Simulation summary

LuCu$_{2}$GaS$_{4}$ [I$\bar{4}$]
functional: DFT-r2SCAN
conduction-band effective mass: 0.29 m₀

MgCu$_{2}$SiS$_{3}$Se [Cm]
functional: HISS+SOC
conduction-band effective mass: 0.28 m₀

NaAg3ZrS4 [P-43m]
functional: DFT-PBEsol
conduction-band effective mass: 0.31 m₀

PbCd$_{2}$Se$_{3}$ [Imm2]
functional: DFT-PBEsol
conduction-band effective mass: 0.35 m₀

CaIn2O4 [P21/m]
functional: DFT (LDA)
conduction-band effective mass: 0.30 m₀

Rb$_{2}$HfF$_{4}$Cl$_{2}$ [C2/m]
functional: TM
conduction-band effective mass: 3.51 m₀

ScAl$_{4}$P$_{3}$Se$_{3}$ [Pmm2]
functional: DFT-PBEsol
conduction-band effective mass: 0.54 m₀

Sr2PtH4 [I4/mmm]
functional: DFT-r2SCAN
conduction-band effective mass: 0.39 m₀

NaLi$_{2}$As [Fm$\bar{3}$m]
functional: DFT-r2SCAN
conduction-band effective mass: 0.30 m₀

KNa$_{2}$VO$_{8}$ [I$\bar{4}$2m]
functional: DFT-PBEsol
conduction-band effective mass: 2.43 m₀

CaY$_{2}$GeO$_{6}$ [R$\bar{3}$]
functional: DFT-r2SCAN
conduction-band effective mass: 0.55 m₀

kesterite Li$_{2}$CuPS$_{4}$
functional: HSEsol
conduction-band effective mass: 0.62 m₀

Li2Ca2PAs [P-6m2]
functional: DFT (LDA)
conduction-band effective mass: 0.48 m₀

PbMg$_{4}$Te$_{2}$SSe$_{2}$ [Cm]
functional: DFT-PBEsol
conduction-band effective mass: 0.41 m₀

Pd$_{2}$P$_{4}$SO$_{11}$ [P2]
functional: DFT-r2SCAN
remark: doubtful
conduction-band effective mass: 4.65 m₀

Cs$_{2}$RbRhF$_{6}$ [R$\bar{3}$]
functional: TASK
remark: doubtful
conduction-band effective mass: 3.20 m₀

RaGa$_{2}$Br$_{6}$ [R3]
functional: r2SCAN+D3(BJ)
conduction-band effective mass: 1.30 m₀

LiAgIn$_{2}$S$_{4}$ [I$\bar{4}$]
functional: r2SCAN+D3(BJ)-ATM
conduction-band effective mass: 0.23 m₀

CsInO$_{2}$ [R$\bar{3}$m]
functional: PBEsol+D3
conduction-band effective mass: 0.28 m₀

Ga$_{2}$AlBAs$_{4}$ [P3m1]
functional: DFT-r2SCAN
remark: doubtful: the gap is so narrow that the bands may be inverted
conduction-band effective mass: 0.09 m₀

Na2Ag2Br3I [P4/mmm]
functional: DFT (LDA)
remark: doubtful: the gap is so narrow that the bands may be inverted
conduction-band effective mass: 0.20 m₀

ordered In$_{0.4}$Ga$_{0.6}$N [I$\bar{4}$m2]
functional: DFT-PBEsol
conduction-band effective mass: 0.07 m₀

B5P4Sb [Imm2]
functional: DFT-PBEsol
remark: doubtful
conduction-band effective mass: 0.30 m₀

Li2BaGeSe2S2 [Fmm2]
functional: EV93
conduction-band effective mass: 0.49 m₀

Cs$_{4}$AgAuPAs [Cm]
functional: optB88-vdW
remark: doubtful
conduction-band effective mass: 0.39 m₀

CsLiSnF$_{6}$ [P312]
functional: DFT-r2SCAN
conduction-band effective mass: 0.72 m₀

Cd₃STeSe [Cm]
functional: PBEsol+D3(BJ)
remark: doubtful: the gap is so narrow that the bands may be inverted
conduction-band effective mass: 0.05 m₀

NaAgCdSiTe$_{4}$ [I$\bar{4}$]
functional: TASK
conduction-band effective mass: 0.21 m₀

MgGa$_{2}$SnAs$_{4}$ [I$\bar{4}$2m]
functional: EV93
conduction-band effective mass: 0.07 m₀

As$_{4}$Te$_{4}$SeS [P2/m]
functional: r2SCAN+rVV10
conduction-band effective mass: 0.10 m₀

LiYPtSn [F$\bar{4}$3m]
functional: DFT-PBEsol
remark: doubtful
conduction-band effective mass: 1.16 m₀

ordered InP$_{0.5}$Sb$_{0.5}$ [Cm]
functional: HISS
conduction-band effective mass: 0.06 m₀